Simulation summary

Task: estimate the HSE06@PBE result for trigonal ordered MoS0.5Se1.5 in P3m1.
Answer: calculated band gap 1.10 eV

Task: estimate the PET-OMat-S (machine-learned potential) result for Pb2AlNbO6 in P4/mmm (remark: without LO-TO splitting).
Answer: highest phonon wavenumber at q = 0 (without LO–TO splitting) 684 cm-1

Task: estimate the PBE result for monoclinic ordered Hf0.75Ti0.25O2 in P2/m (at 3 GPa) (remark: doubtful).
Answer: electron effective mass 1.65 m0

Q: What does PBEsol give for hexagonal ordered Ta0.2Nb0.8N in P-6m2 (+1% biaxial strain in the (0001) plane)?
A: The electronic DOS in a window of about ±0.2 eV centered on the Fermi energy is 0.112 states/eV per atom, the energy relative to the unstrained structure is 4.996 meV atom⁻¹ and the half-trace of the in-plane stress tensor (compression negative) is 7.539 GPa.